Simulation summary

crystal  case  theory  remark  oxygen-17 quadrupolar coupling C_Q [MHz]
amorphous InGaZnO4  O atom (bonded to 2 In and 2 Zn; 3.31 Å from the defect) at an O vacancy holding two H (charge +2; as one H on metal and a hydroxyl; the missing O was bonded to 1 In, 1 Ga and 1 Zn; nearest metals Ga at 1.8 Å, In at 2.4 Å, Zn at 2.5 Å, Zn at 3.0 Å and Ga at 3.6 Å)  LAK on r2SCAN geometries  such values missed their lab check; a learned potential made the glass  2.18